Computed values

We ran DD-r²SCANH with spin-orbit coupling on K6CrMoO7F4 (P3m1) and found that its excess of the least direct gap over the band gap by DD-r2SCANH is 0.00 eV.